{"compound": "technetium aluminum germanide (TcAlGe)", "space_group": "P4/mmm", "system": "temperature: 300", "method": "Boltzmann equation in PET-MAD, on a structure that the potential relaxed and DFT didn't", "MLIP-BTE fraction of phonon thermal conductivity arising from intermode tunneling at 300 K [%]": 0.89, "fraction of the scattering of heat-carrying phonons arising from four-phonon (4ph) processes at 300 K in a Boltzmann transport calculation with a machine learning interatomic potential (MLIP) [%]": 11.1, "phonon MFP at 50% of cumulative κL at 300 K from the Boltzmann transport equation with an MLIP [nm]": 27.0, "MLIP lattice thermal conductivity in the a direction at 300 K from the phonon BTE [W/(m K)]": 12.36, "lattice thermal conductivity κb at 300 K from BTE calculations with an ML potential [W/(m K)]": 12.36, "MLIP-based BTE lattice thermal conductivity along c at 300 K [W/(m K)]": 11.13}
{"compound": "magnesium nickel oxide (Mg2NiO3)", "space_group": "Immm", "system": "temperature: 300, grain: 20", "method": "Boltzmann equation in PET-OMat, on a structure that the potential relaxed and DFT didn't", "MLIP-BTE fraction of phonon thermal conductivity arising from intermode tunneling at 300 K [%]": 2.03, "fraction of the scattering of heat-carrying phonons arising from four-phonon (4ph) processes at 300 K in a Boltzmann transport calculation with a machine learning interatomic potential (MLIP) [%]": 6.3, "phonon MFP at 50% of cumulative κL at 300 K from the Boltzmann transport equation with an MLIP [nm]": 108.3, "MLIP lattice thermal conductivity in the a direction at 300 K from the phonon BTE [W/(m K)]": 26.73, "lattice thermal conductivity κb at 300 K from BTE calculations with an ML potential [W/(m K)]": 22.54, "MLIP-based BTE lattice thermal conductivity along c at 300 K [W/(m K)]": 25.67}